crystal	method	remark	activation barrier from the adsorbed reactant [eV]
the reaction CCHCHCCHC* → CCHCHC* + CHC* on Ni(111)	rev-vdW-DF2	this method missed its lab check; the barrier may be too low, as DFT didn't follow the whole path	1.12